Computed values

Calculations on 15R-zinc(II) sulfide in #160 with GW (G₀W₀@r²SCAN) yield a calculated band gap Eg of 3.58 eV. Experimentally, ZnS (phase not stated) has a band gap of 3.68 eV (300 K).